DFT results

amorphous 37.8Ga$_{2}$O$_{3}$–30.3In$_{2}$O$_{3}$–18.5SnO$_{2}$–13.4ZnO (mol%) by r²SCAN+rVV10 (remark: a learned potential made the glass; this method failed its lab check; its conductivities tend to be low) => Allen-Feldman thermal conductivity (100 K) 0.449 W/(m K), Allen-Feldman thermal conductivity (150 K) 0.591 W/(m K), Allen-Feldman thermal conductivity (200 K) 0.687 W/(m K), Allen-Feldman thermal conductivity (250 K) 0.754 W/(m K), Allen-Feldman thermal conductivity (400 K) 0.857 W/(m K), Allen-Feldman thermal conductivity (500 K) 0.889 W/(m K)